Simulation summary

With HSE06, we obtain for a La_Zr-V_O pair in monoclinic ZrO2 (charge -2, spin 1/2, on the O site with 3 Zr at a mean 2.09 Å, about C1 symmetry, nucleus: Zr with 6 O at 2.05 to 2.35 Å, 3.31 Å from the atom with the most spin) (remark: hardly checked against measurements for such a metal; the orbital term is left out, and may be large; the isotropic part lacks core polarization) a ⁹¹Zr dipolar hyperfine term T (A∥ = a_iso + 2T) of 3.11 MHz. With PBEsol on HSE06 geometries, we obtain for S on O's site next to Zr on Hf's site in monoclinic HfO2 (P21/c) (charge +1, spin 1/2, on the O site with 3 Hf at a mean 2.08 Å, about C1 symmetry, nucleus: Zr with 6 O at 2.04 to 2.23 Å and 1 S at 2.89 Å, part of the defect, 2.89 Å from the atom with the most spin) (remark: this charge is never the stable one; the isotropic part lacks core polarization) a ⁹¹Zr dipolar hyperfine term T (A∥ = a_iso + 2T) of -2.96 MHz.